Calculated properties

clean Cu(111) surface versus an a-SiO2 surface with 4.1 OH groups per nm², initial uptake of (cyclopentadienyl)tris(dimethylamido)hafnium after the inhibitor butyl(dimethylamino)dimethylsilane (100 Pa; a full layer wherever it stays), partial pressure of the precursor: 10 Pa / transition-state theory on optB88-vdW//r2SCAN+rVV10 (no better than guessing on published processes) (remark: r2SCAN+rVV10 missed its lab check on sticking probabilities; first steps on ideal surfaces, not a film's selectivity; one patch of a glass that a learned potential made; the slab has a lower form; this approach missed its lab check on selectivity; uptake on Cu(111) is rough; uptake on SiO2 is rough) / log10 of the uptake selectivity for Cu(111) over SiO2 (ratio of rates) at 150 °C: 8.0 / log10 of the uptake selectivity for Cu(111) over SiO2 (ratio of rates) at 250 °C: 7.4 / log10 of the uptake selectivity for Cu(111) over SiO2 (ratio of rates) at 350 °C: 6.5